| Formula | Case | Theory | Remark | Result |
|---|---|---|---|---|
| 4-layer GaSe with AbbA CaaC AccA CaaC stacking | site letters run upward through the stack, cations lowercase and anions uppercase | rev-vdW-DF2 | not checked against measurements; sensitive to the choice of valence shells | perpendicular separation of neighbouring atomic planes across the gap between layers 1 and 2 from the bottom 3.205 Å; perpendicular separation of neighbouring atomic planes across the gap between layers 2 and 3 from the bottom 3.246 Å; perpendicular separation of neighbouring atomic planes across the gap between layers 3 and 4 from the bottom 3.255 Å |
| the aqueous oxidation of the Ge-Ge bond of GeH(GeH3)2-GeH3 (a cluster model of germanium) by peracetic acid with HF | 3 further explicit waters, etchant at 1 mol/L, its parts already together, one-step oxidation | PBE0-D3(BJ)/SMD//B3LYP-D4 | this method missed its lab check; B3LYP-D4 and ωB97M-V disagree, so the saddle may be misplaced; ωB97M-V's barriers for Ge and SiGe are far above those from measured etch rates | Δ‡G at 25 °C (greatest increase from the reactants or any preceding local minimum) 126.9 kJ/mol; lg(k/s⁻¹) per bond from Eyring theory at 25 °C and c(preassociated etchant) = 1 mol/L -9.4 |
| gaseous Mg(allyl) | name: (allyl)magnesium | G0W0@ωB97X-D3(BJ)//ωB97X-D3(BJ) | not checked against measurements | binding energy of occupied level 7, counted from the highest, with levels of like energy grouped 14.6 eV; binding energy of occupied level 8, counted from the highest, with levels of like energy grouped 16.1 eV; binding energy of occupied level 9, counted from the highest, with levels of like energy grouped 18.5 eV; binding energy of occupied level 10, counted from the highest, with levels of like energy grouped 21.4 eV; binding energy of occupied level 11, counted from the highest, with levels of like energy grouped 25.0 eV |
| rutile germanium oxide | Al-on-Ge substitution neighboring an O monovacancy, charge 0, spin 1/2, about C2v symmetry, nucleus: O with 3 Ge at 1.87 to 1.93 Å, 1.87 Å from the atom with the most spin | HSE06 | this charge is never the stable one | ¹⁷O Fermi contact term -164 MHz; uniaxial hyperfine constant b of the oxygen-17 nucleus (A∥ = a + 2b) -16.1 MHz; CQ(¹⁷O) 9.01 MHz; asymmetry parameter η 0.03; net unpaired spin inside the atomic Voronoi polyhedron 0.108 electrons; local s-channel spin population (PAW-sphere projection) 0.018 electrons |